crystal	symmetry	case	theory	remark	surface energy [J m-2]
AuC₂SiTa₄ (112̄0) surface	P6̄m2	7.9 Å film	GGA-PBEsol	-	2.8
AlMn₃Nb₂ (101̄0) surface	P6₃/mmc	8.3 Å film	SevenNet-0 (machine-learned potential)	-	2.3
Al₃NiPtRu (110) surface	P4mm	4.3 Å film	HISS	doubtful: it includes the strain energy of another functional's geometry	2.1
KSnBr3	Cmcm	(100) surface, 8.6 Å film	GGA-PBEsol	-	0.2
Au₅Sc (101̄0) surface	P6̄2m	13.0 Å film	WC	doubtful: it includes the strain energy of another functional's geometry	1.5
Cd2OS	Cm	(010) surface, 9.7 Å film	MACE-MPA-0 (machine-learned potential)	-	0.4
AuMgZn₂ (100) surface	I4̄m2	12.2 Å film	HSE06	doubtful: it includes the strain energy of another functional's geometry	0.9
CuGaSi₂Sr (100) surface	I4̄m2	4.3 Å film	r2SCAN+SOC	doubtful: it includes the strain energy of another functional's geometry	0.9
RuNiCu2	R3m	(11-20) surface, 6.4 Å film	SevenNet-0 (machine-learned potential)	-	1.8
BCPdY (100) surface	P4/nmm	11.1 Å film	BEEF-vdW	doubtful: it includes the strain energy of another functional's geometry	1.7
PtSrZn (112̄0) surface	P6̄m2	6.5 Å film	GGA-PBEsol	-	1.0
Zr2Pd4ZnAl	P-3m1	(10-10) surface, 11.1 Å film	PET-OMat-S (machine-learned potential)	-	1.8